Calculated properties

Crystal, System, Functional, "d(Ru–O), mean over bonds between added atoms and substrate [Å]"
"hcp-Ru(0001) with post-deposition-annealed O, 14.8 atoms/nm² placed at random", "mean of 2 samples, 101 Å² surface cell", DFT (r2SCAN), 1.97